First-principles data

compound, symmetry, case, functional, result
Mg₁₅Zn₄O₁₉, No. 148, -, HSE06, calculated band gap 5.09 eV
ErCl2, F-43m, (311) surface, r²SCAN+D4, surface energy per unit area 0.47 J m-2
Ni(BF₄)F, No. 62, -, r²SCAN+U+rVV10, heat of formation -2.70 eV/atom
Li₃PtCu₅Sn₃, No. 36, -, r²SCAN, heat of formation -0.27 eV/atom